The etch step (*Si)2(*SiCl)Si• + CHF3(g) → (*Si)2(*SiCl)SiF + CHF2(g) (the dangling bond taking F from CHF3) on Si(100)-(2×1):Cl with one Cl per dimer atom (1.18 nm² cell) was studied in HSE06-D3(BJ)//r2SCAN+rVV10 with a CCSD(T) cluster correction (remark: not checked against measurements), where its adsorption energy before reaction (negative if bound) equals -0.15 eV, its reaction energy (from the separated reactants to the separated products) equals -0.24 eV, its reaction energy (from the separated reactants to the adsorbed products, before desorption) equals -0.35 eV and its desorption energy of the gaseous product equals 0.11 eV.

Within ωB97M-V//r2SCAN+rVV10, the reaction Hf-O-H* + ZnEt2 → Hf-O-ZnEt* + C2H6 (next cycle's ligand exchange; following O-H* + HfCl4 → O-HfCl3* + HCl and then O-HfCl3* + H2O → O-HfCl2(OH)* + HCl and then O-HfCl2(OH)* + H2O → O-HfCl(OH)2* + HCl and then O-HfCl(OH)2* + H2O → O-Hf(OH)3* + HCl; the grafted Hf is bonded to one O and one OH of the surface) on α-cristobalite SiO₂(101) terminated by 4.9 non-geminal single silanol groups per nm² (1.63 nm² cell) (remark: not checked against measurements) is found to have an adsorption energy before reaction (negative if bound) of -0.79 eV, a reaction energy (from the separated reactants to the separated products) of -1.26 eV, a reaction energy (from the separated reactants to the separated products, at the best site found) of -1.34 eV, a reaction energy (from the separated reactants to the adsorbed products, before desorption) of -1.55 eV and a desorption energy of the gaseous product of 0.30 eV.